formula & symmetry & system & method & remark & result \\
\hline
triclinic WSb$_2$O$_6$ & P$\bar{1}$ & tin-for-antimony substitution, site 2i at 0.38 0.92 0.33 & r2SCAN with HSE06 band edges & - & number of unpaired electrons per defect of charge +1 0.00; number of unpaired electrons per defect of charge 0 1; number of unpaired electrons per defect of charge -1 0.00 \\
orthorhombic In$_2$NiY & Cmcm & neutral yttrium monovacancy, Y-rich & r2SCAN meta-GGA & - & E$_f$ 2.9 eV \\
CuCdAlTe3 & Cm & interstitial H, in the growth that favours it most & r2SCAN+rVV10 with HSE06 band edges & - & formation energy at the VBM for charge state +1 1.28 eV; formation energy at the VBM for charge state 0 1.98 eV; formation energy at the VBM for charge state -1 2.10 eV \\
orthorhombic Al$_3$Ir$_2$NiHf$_2$Sc & Amm2 & (102) facet, outermost layer NiAl, subsurface Sc and, on the other side, outermost layer 2 Ir, subsurface 2 Hf & r2SCAN meta-GGA & - & avg. surface energy γ$_s$ 1.82 J/m²; directionally averaged mean tensile surface stress f 1.5 N/m \\
β-Si3N4 & P63/m & In on Si's site, in the growth that favours it most & r2SCAN with HSE06 band edges & further charges may be stable & formation energy at the VBM for charge state 0 4.28 eV; formation energy at the VBM for charge state -1 5.33 eV \\
Mg4P6ON12 & I-43m & (100) surface, ending in half a plane of P over Mg2N4, from the bulk band edges & HSE06 hybrid DFT & - & ionisation energy 7.1 eV \\
orthorhombic copper germanium sulfide (Cu$_2$GeS$_3$) & Imm2 & dilute nitrogen-for-sulfur substitution & r2SCAN meta-GGA & with a chemical potential of -0.6 eV for the replaced atom & solution enthalpy referenced to the pure solute element 0.93 eV \\
orthorhombic Ti$_2$Ba$_3$O$_7$ & Fmm2 & titanium self-interstitial & r2SCAN with HSE06 band edges & further charges may be stable & number of unpaired electrons per defect of charge +4 0.00; number of unpaired electrons per defect of charge +3 1 \\